DFT results

the aqueous cleavage of the Ga-O bond of Ga(OH)2(H2O)-OSn(OH)3 (a cluster model of an oxide of In, Ga, Zn or Sn, such as IGZO or ITO) by F⁻, 3 further explicit waters, etchant at 1 mol/L, a path on which the metal first binds the new group
functional: ωB97M-V/C-PCM//B3LYP-D4
remark: this method missed its lab check; includes the metal's uptake of water; the metal may hold too few waters; forms with a further bridge, which can be much lower, were left out
G_rel of the reactant complex (RC) at 25 °C, with the infinitely separated reactants set to zero: -85.5 kJ mol⁻¹
free energy of TS1 (Ga–F formation with H transfer) relative to the isolated reactants at 25 °C: -70.3 kJ mol⁻¹
intermediate free energy referenced to the free reactants (bond not yet broken, entering group other than water bonded to the metal, 25 °C): -105.3 kJ mol⁻¹
free energy of the second transition state (Ga–O bond breaking) relative to the isolated reactants at 25 °C: -85.2 kJ mol⁻¹
ΔG of the product complex vs. separated reactants (25 °C): -80.9 kJ mol⁻¹

SiON wet-etch step in which F⁻ cleaves the Si-O bond of the model cluster Si(NHSiH₃)₂(OH)-OSiH₃ in water, associative pathway, 3 additional explicit waters, etchant concentration 1 mol/L
functional: PBE0-D3(BJ)/SMD//B3LYP-D4
remark: this method missed its lab check
G_rel of the reactant complex (RC) at 25 °C, with the infinitely separated reactants set to zero: 21.2 kJ mol⁻¹
G_rel of the 1st TS (forming Si–F bond, 25 °C, zero at separated reactants): 47.3 kJ mol⁻¹
G_rel of the intermediate (adduct, 25 °C, separated reactants as reference): 26.0 kJ mol⁻¹
free energy of the second transition state (Si–O bond breaking) relative to the isolated reactants at 25 °C: 70.9 kJ mol⁻¹
ΔG of the product complex vs. separated reactants (25 °C): 35.8 kJ mol⁻¹

aqueous germanium–germanium bond oxidation in the Ge(GeH₃)₂(OH)–GeH₃ cluster model of Ge with peracetic acid as the oxidant, one-step oxidation, [etchant] = 1 M, 3 extra explicit H2O
functional: ωB97M-V/SMD//B3LYP-D4
remark: this method missed its lab check
G_rel of the reactant complex (RC) at 25 °C, with the infinitely separated reactants set to zero: 16.1 kJ mol⁻¹
ΔG of the product complex vs. separated reactants (25 °C): -359.1 kJ mol⁻¹

aqueous cleavage of the P-O bond of [PH(O)2-OPH(O)2]²⁻ by water, associative route in pure H₂O, 3 explicit waters in addition to the reactants
functional: ωB97M-V/C-PCM//B3LYP-D4
remark: this method missed its lab check; continuum solvation is poor at so high a charge
G_rel of the reactant complex (RC) at 25 °C, with the infinitely separated reactants set to zero: -11.9 kJ mol⁻¹
free energy of TS1 with respect to the isolated reactants at 25 °C (P–O formation with 2 H transfers): 116.1 kJ mol⁻¹
G_rel of the intermediate (adduct, 25 °C, separated reactants as reference): 94.7 kJ mol⁻¹
ΔG of the product complex vs. separated reactants (25 °C): -37.1 kJ mol⁻¹

cleavage of the Ge–O bond by HF in water for the Ge(OGeH₃)(OH)₂-OGeH₃ cluster model of GeO₂, associative pathway, 3 additional explicit waters, etchant concentration 1 mol/L
functional: ωB97M-V/C-PCM//B3LYP-D4
remark: this method missed its lab check
G_rel of the reactant complex (RC) at 25 °C, with the infinitely separated reactants set to zero: 19.5 kJ mol⁻¹
free energy of TS1 with respect to the isolated reactants at 25 °C (Ge–F formation with 2 H transfers): 46.5 kJ mol⁻¹
ΔG for forming the first intermediate, an adduct, from the separate reactants at 25 °C: 14.3 kJ mol⁻¹
Gibbs free energy of the second transition state (H transfer) relative to the separated reactants at 25 °C: 23.8 kJ mol⁻¹
ΔG(IM2) relative to isolated reactants (adduct, T = 25 °C): -2.5 kJ mol⁻¹
relative Gibbs energy of TS3 (Ge-O scission, 25 °C, separated reactants = 0): 18.6 kJ mol⁻¹

cleavage of the Ge–O bond in Ge(OH)₃-OH by aqueous HF, associative pathway, 3 additional explicit waters, etchant concentration 1 mol/L
functional: ωB97M-V/SMD//B3LYP-D4
remark: this method missed its lab check
G_rel of the reactant complex (RC) at 25 °C, with the infinitely separated reactants set to zero: 21.3 kJ mol⁻¹
free energy of TS1 with respect to the isolated reactants at 25 °C (Ge–F formation with 2 H transfers): 38.7 kJ mol⁻¹
ΔG for forming the first intermediate, an adduct, from the separate reactants at 25 °C: 19.4 kJ mol⁻¹
ΔG(IM2) relative to isolated reactants (adduct, T = 25 °C): 7.6 kJ mol⁻¹
relative free energy ΔG of the adduct INT3 at 25 °C with the separated reactants as reference: 0.6 kJ mol⁻¹
relative Gibbs energy of TS3 (Ge-O scission, 25 °C, separated reactants = 0): 17.1 kJ mol⁻¹

cleavage of the Y–O bond by HF in water for the YF₂(H₂O)-OY(OH)₂(H₂O) cluster model of Y₂O₃, pathway with the entering group first bound to the metal, at 1 M etchant with 3 more explicit waters
functional: ωB97M-V/SMD//B3LYP-D4
remark: this method missed its lab check; includes the metal's uptake of water; the metal may hold too few waters; forms with a further bridge, which can be much lower, were left out
G_rel of the reactant complex (RC) at 25 °C, with the infinitely separated reactants set to zero: -110.6 kJ mol⁻¹
G_rel of the 1st TS (forming Y–F bond, 25 °C, zero at separated reactants): -92.2 kJ mol⁻¹
G(first intermediate) − G(separated reactants) at 25 °C (intermediate with the bond intact and a new non-water group on the metal): -125.1 kJ mol⁻¹
ΔG(IM2) relative to isolated reactants (bond unbroken, new metal-bound group other than H₂O, T = 25 °C): -83.5 kJ mol⁻¹
relative Gibbs energy of TS3 (Y-O scission, 25 °C, separated reactants = 0): -78.3 kJ mol⁻¹
ΔG of the product complex vs. separated reactants (25 °C): -87.9 kJ mol⁻¹

aqueous cleavage of the Si-O bond of Si(CH3)3-OSi(OH)3 (a cluster model of a silylated oxide or low-k film) by HO2⁻ (keeping its O-O bond), associative pathway, 3 additional explicit waters, etchant concentration 1 mol/L
functional: LC-ωPBE-D3(BJ)/SMD//B3LYP-D4
remark: this method missed its lab check
G_rel of the reactant complex (RC) at 25 °C, with the infinitely separated reactants set to zero: -14.0 kJ mol⁻¹
G_rel of the intermediate (adduct, 25 °C, separated reactants as reference): 58.5 kJ mol⁻¹
free energy of the second transition state (Si–O bond breaking) relative to the isolated reactants at 25 °C: 68.9 kJ mol⁻¹
ΔG of the product complex vs. separated reactants (25 °C): 9.0 kJ mol⁻¹

cleavage of the Si–N bond by HF in water for the Si(CH₃)(NH₂)₂-NHSiH₃ cluster model of SiCN, associative pathway, 3 additional explicit waters, etchant concentration 1 mol/L
functional: LC-ωPBE-D3(BJ)/SMD//B3LYP-D4
remark: this method missed its lab check
G_rel of the reactant complex (RC) at 25 °C, with the infinitely separated reactants set to zero: -5.9 kJ mol⁻¹
G_rel of the 1st TS (forming Si–O bond, 25 °C, zero at separated reactants): 20.5 kJ mol⁻¹
ΔG for forming the first intermediate, an adduct, from the separate reactants at 25 °C: -6.0 kJ mol⁻¹
ΔG(TS2, 2 H transfers) vs. separated reactants at 25 °C: 8.6 kJ mol⁻¹
ΔG(IM2) relative to isolated reactants (adduct, T = 25 °C): -3.5 kJ mol⁻¹
G_rel of the 3rd TS (2 H transfers, T = 25 °C, separated reactants as reference): -5.7 kJ mol⁻¹

cleavage of the Ge–Si bond by HF in water for the Ge(SiH₃)F₂-SiH₃ cluster model of SiGe, reactants plus 3 explicit H2O, etchant conc. 1 M, direct non-adduct route
functional: PBE0-D3(BJ)/SMD//B3LYP-D4
remark: this method missed its lab check
G_rel of the reactant complex (RC) at 25 °C, with the infinitely separated reactants set to zero: 24.5 kJ mol⁻¹
G_rel of the TS (Ge–F formation + Ge–Si scission + 3 H transfers, 25 °C, zero at isolated reactants): 164.2 kJ mol⁻¹
ΔG of the product complex vs. separated reactants (25 °C): 10.2 kJ mol⁻¹

acidic Hf–N hydrolysis of Hf(OH)₃-NH₂ (oxidized Hf nitride surface cluster) with H₃O⁺(aq), 1 M etchant, +3 explicit H2O, hydrolytic cleavage
functional: LC-ωPBE-D3(BJ)/SMD//B3LYP-D4
remark: this method missed its lab check; includes the metal's uptake of water; the metal may hold too few waters
G_rel of the reactant complex (RC) at 25 °C, with the infinitely separated reactants set to zero: -142.7 kJ mol⁻¹
relative Gibbs free energy of the Hf–N cleavage TS at 25 °C (separated reactants = 0): -89.9 kJ mol⁻¹
ΔG of the product complex vs. separated reactants (25 °C): -134.8 kJ mol⁻¹

aqueous GeCl₃-OGeH₃ + HF + H₃O⁺ reaction (Ge–O cleavage, GeO₂ cluster model), with 3 extra water molecules treated explicitly, 1 mol L⁻¹ preassembled etchant, via an associative pathway
functional: r2SCAN-D4/SMD//B3LYP-D4
remark: this method missed its lab check
G_rel of the reactant complex (RC) at 25 °C, with the infinitely separated reactants set to zero: 35.9 kJ mol⁻¹
free energy of TS1 (Ge–F formation with H transfer) relative to the isolated reactants at 25 °C: 47.2 kJ mol⁻¹
ΔG for forming the first intermediate, an adduct, from the separate reactants at 25 °C: 33.8 kJ mol⁻¹
ΔG(IM2) relative to isolated reactants (adduct, T = 25 °C): 32.2 kJ mol⁻¹
G(TS3) − ΣG(isolated reactants) for Ge–O bond making with H transfer at 25 °C: 38.5 kJ mol⁻¹
relative free energy ΔG of the adduct INT3 at 25 °C with the separated reactants as reference: 33.2 kJ mol⁻¹

aqueous cleavage of the Si-N bond of Si(OH)3-N(SiH3)2 (a cluster model of silicon nitride) by NH2OH (by its O), associative pathway, 3 additional explicit waters, etchant concentration 1 mol/L
functional: ωB97M-V/C-PCM//B3LYP-D4
remark: this method missed its lab check
G_rel of the reactant complex (RC) at 25 °C, with the infinitely separated reactants set to zero: 12.9 kJ mol⁻¹
G_rel of the 1st TS (forming Si–O bond, 25 °C, zero at separated reactants): 51.0 kJ mol⁻¹
ΔG for forming the first intermediate, an adduct, from the separate reactants at 25 °C: 47.9 kJ mol⁻¹
Gibbs free energy of the second transition state (H transfer) relative to the separated reactants at 25 °C: 85.3 kJ mol⁻¹
ΔG(IM2) relative to isolated reactants (adduct, T = 25 °C): 58.0 kJ mol⁻¹
ΔG of the product complex vs. separated reactants (25 °C): 2.1 kJ mol⁻¹

aqueous Si(CH₃)(NH₂)₂-NHSiH₃ + HF + H₃O⁺ reaction (Si–N cleavage, SiCN cluster model), with 3 extra water molecules treated explicitly, 1 mol L⁻¹ preassembled etchant, via an associative pathway
functional: PBE0-D3(BJ)/SMD//B3LYP-D4
remark: this method missed its lab check
G_rel of the reactant complex (RC) at 25 °C, with the infinitely separated reactants set to zero: -43.6 kJ mol⁻¹
G_rel of the 1st TS (forming Si–F bond, 25 °C, zero at separated reactants): -24.5 kJ mol⁻¹
ΔG for forming the first intermediate, an adduct, from the separate reactants at 25 °C: -98.2 kJ mol⁻¹
ΔG(IM2) relative to isolated reactants (adduct, T = 25 °C): -54.6 kJ mol⁻¹
relative free energy ΔG of the adduct INT3 at 25 °C with the separated reactants as reference: -81.7 kJ mol⁻¹
ΔG of the product complex vs. separated reactants (25 °C): -135.3 kJ mol⁻¹

hydrolysis of the Ge-H bond of GeH₂(SiH₃)-H (SiGe cluster model) in water, direct reaction in pure water with 3 more waters included explicitly, no intermediate adduct
functional: ωB97M-V/SMD//B3LYP-D4
remark: this method missed its lab check
G_rel of the reactant complex (RC) at 25 °C, with the infinitely separated reactants set to zero: 22.2 kJ mol⁻¹
free energy barrier measured from the isolated reactants at 25 °C for forming Ge–O and breaking Ge–H with 4 H transfers: 188.9 kJ mol⁻¹
ΔG of the product complex vs. separated reactants (25 °C): 23.9 kJ mol⁻¹

the aqueous cleavage of the Si-Si bond of Si(SiH3)F2-SiH3 (a cluster model of silicon) by F⁻ with NH4⁺, 3 further explicit waters, etchant at 1 mol/L, its parts already together, associative path
functional: PBE0-D3(BJ)/SMD//B3LYP-D4
remark: this method missed its lab check
G_rel of the reactant complex (RC) at 25 °C, with the infinitely separated reactants set to zero: 27.2 kJ mol⁻¹
ΔG for forming the first intermediate, an adduct, from the separate reactants at 25 °C: -5.9 kJ mol⁻¹
Gibbs energy of the second transition state relative to the separated reactants (Si-O forms and Si-Si breaks, 25 °C): 63.7 kJ/mol
Gibbs free energy change at 25 °C from the separated reactants to the second intermediate, with the bond broken and a new group bonded to the central atom: 49.6 kJ mol⁻¹
ΔG of the product complex vs. separated reactants (25 °C): -105.8 kJ mol⁻¹

the aqueous cleavage of the Si-C bond of Si(OH)3-CH2SiH3 (a cluster model of SiC or SiCO) by OH⁻, 3 further explicit waters, etchant at 1 mol/L, associative path
functional: PBE0-D3(BJ)/SMD//B3LYP-D4
remark: this method missed its lab check
G_rel of the reactant complex (RC) at 25 °C, with the infinitely separated reactants set to zero: -9.8 kJ mol⁻¹
G_rel of the 1st TS (forming Si–O bond, 25 °C, zero at separated reactants): 50.0 kJ mol⁻¹
G_rel of the intermediate (adduct, 25 °C, separated reactants as reference): 37.3 kJ mol⁻¹
ΔG(isolated reactants → transition state 2) for Si–C cleavage accompanied by H transfer at 25 °C: 93.4 kJ mol⁻¹
ΔG of the product complex vs. separated reactants (25 °C): -85.9 kJ mol⁻¹

the aqueous cleavage of the Si-N bond of Si(NH2)3-N(CH3)2 (a cluster model of SiCN) by HF, 3 further explicit waters, etchant at 1 mol/L, associative path
functional: ωB97M-V/SMD//B3LYP-D4
remark: this method missed its lab check
G_rel of the reactant complex (RC) at 25 °C, with the infinitely separated reactants set to zero: -31.4 kJ mol⁻¹
G_rel of the 1st TS (forming Si–F bond, 25 °C, zero at separated reactants): -8.0 kJ mol⁻¹
G_rel of the intermediate (adduct, 25 °C, separated reactants as reference): -54.2 kJ mol⁻¹
free energy of the second transition state (Si–N bond breaking) relative to the isolated reactants at 25 °C: -45.5 kJ mol⁻¹
ΔG of the product complex vs. separated reactants (25 °C): -99.1 kJ mol⁻¹

aqueous cleavage of the Ge-Si bond of GeH-Si at a corner of a ten-atom cage cut from silicon and capped with H, as on a (111) face, with Si elsewhere (a cluster model of SiGe) by water, direct reaction in pure water with 3 more waters included explicitly, no intermediate adduct
functional: LC-ωPBE-D3(BJ)/SMD//B3LYP-D4
remark: this method missed its lab check
G_rel of the reactant complex (RC) at 25 °C, with the infinitely separated reactants set to zero: 18.7 kJ mol⁻¹
G_rel of the first TS (Ge-O forming, Ge-Si breaking) at 25 °C, referenced to the free reactants: 212.9 kJ mol⁻¹
relative Gibbs energy ΔG of the intermediate (bond cleaved, incoming group bound to the central atom, 25 °C, separated reactants as zero): 192.1 kJ mol⁻¹
ΔG of the product complex vs. separated reactants (25 °C): 56.4 kJ mol⁻¹

the aqueous cleavage of the Si-O bond of Si(OH)3-OSiH3 (a cluster model of SiO2) by HF with H3O⁺, 3 further explicit waters, etchant at 1 mol/L, its parts already together, associative path
functional: ωB97M-V/C-PCM//B3LYP-D4
remark: this method missed its lab check
G_rel of the reactant complex (RC) at 25 °C, with the infinitely separated reactants set to zero: 28.6 kJ mol⁻¹
free energy of TS1 (Si–F formation with H transfer) relative to the isolated reactants at 25 °C: 73.5 kJ mol⁻¹
ΔG for forming the first intermediate, an adduct, from the separate reactants at 25 °C: 50.9 kJ mol⁻¹
Gibbs free energy of the second transition state (H transfer) relative to the separated reactants at 25 °C: 51.8 kJ mol⁻¹
ΔG(IM2) relative to isolated reactants (adduct, T = 25 °C): 36.7 kJ mol⁻¹
relative Gibbs energy of TS3 (Si-O scission, 25 °C, separated reactants = 0): 38.4 kJ mol⁻¹

hydrolytic scission of the Si–Si bond of the silicon model cluster Si(SiH₃)(OH)₂-SiH₃ in water with F⁻ assistance, associative pathway, 3 additional explicit waters, etchant concentration 1 mol/L
functional: DLPNO-CCSD(T)/CBS//B3LYP-D4 plus ωB97M-V/SMD solvation
remark: this method missed its lab check
G_rel of the reactant complex (RC) at 25 °C, with the infinitely separated reactants set to zero: 15.0 kJ mol⁻¹
free energy of TS1 (Si–O formation with H transfer) relative to the isolated reactants at 25 °C: 77.8 kJ mol⁻¹
ΔG for forming the first intermediate, an adduct, from the separate reactants at 25 °C: 71.9 kJ mol⁻¹
relative Gibbs energy of TS2 (Si-Si cleavage, 25 °C, separated reactants = 0): 74.2 kJ mol⁻¹
Gibbs free energy change at 25 °C from the separated reactants to the second intermediate, with the bond broken and a new group bonded to the central atom: 54.6 kJ mol⁻¹
G_rel of the 3rd TS (2 H transfers, T = 25 °C, separated reactants as reference): 56.7 kJ mol⁻¹

Ga-N bond-breaking step in wet etching of GaN (modeled by the Ga(OH)₂(H₂O)-NHGa(OH)₂(H₂O) cluster) by liquid water, 3 extra explicit H2O, pure water, hydrolysis reaction
functional: PBE0-D3(BJ)/SMD//B3LYP-D4
remark: this method missed its lab check; includes the metal's uptake of water; the metal may hold too few waters; forms with a further bridge, which can be much lower, were left out
G_rel of the reactant complex (RC) at 25 °C, with the infinitely separated reactants set to zero: -17.8 kJ mol⁻¹
relative Gibbs free energy of the Ga–N cleavage TS at 25 °C (separated reactants = 0): 49.1 kJ mol⁻¹
ΔG of the product complex vs. separated reactants (25 °C): -31.1 kJ mol⁻¹

the aqueous cleavage of the Si-H bond of Si(SiH3)3-H (a cluster model of silicon) by HO2⁻ (keeping its O-O bond), 3 further explicit waters, etchant at 1 mol/L, associative path
functional: ωB97M-V/C-PCM//B3LYP-D4
remark: this method missed its lab check
G_rel of the reactant complex (RC) at 25 °C, with the infinitely separated reactants set to zero: 23.3 kJ mol⁻¹
G_rel of the 1st TS (forming Si–O bond, 25 °C, zero at separated reactants): 29.2 kJ mol⁻¹
G_rel of the intermediate (adduct, 25 °C, separated reactants as reference): 17.6 kJ mol⁻¹
ΔG_TS2 (Si-H breaking + H transfer, T = 25 °C, relative to the free reactants): 76.7 kJ mol⁻¹
ΔG of the product complex vs. separated reactants (25 °C): -29.7 kJ mol⁻¹

the aqueous cleavage of the Si-H bond of Si(SiH3)(OH)2-H (a cluster model of silicon) by water, 3 further explicit waters, in pure water, associative path
functional: ωB97M-V/C-PCM//B3LYP-D4
remark: this method missed its lab check
G_rel of the reactant complex (RC) at 25 °C, with the infinitely separated reactants set to zero: 10.4 kJ mol⁻¹
G_rel of the intermediate (adduct, 25 °C, separated reactants as reference): 94.9 kJ mol⁻¹
ΔG_TS2 (Si-H breaking + H transfer, T = 25 °C, relative to the free reactants): 100.5 kJ mol⁻¹
ΔG of the product complex vs. separated reactants (25 °C): -75.8 kJ mol⁻¹